Task: estimate the MACE-MPA-0 (machine-learned potential) result for Ni3AuCu2In2 in Amm2.
Answer: B_0 117 GPa

Task: estimate the WC result for CaC2 in I4/mmm, #139 (ε_biax = -2.4% in the (110) plane).
Answer: reciprocal of the direction-averaged inverse hole effective mass 1.985 m_0